Compound; Space group; System; Functional; Remark; Result
Mg2HfSnO6; R3; V substituting for Hf, 1 in 4; DFT-HSE06; -; "computed ε(lowest unoccupied) − ε(highest occupied) 2.979 eV; total magnetic moment per cell 1 μ_B; maximum spin magnetic moment on a single atom 0.982 μ_B"
KTlCl2; R-3m; neutral K vacancy, 28-atom cell, from the pure elements; mBEEF; doubtful: it includes the strain energy of another functional's geometry; defect formation energy 5.1 eV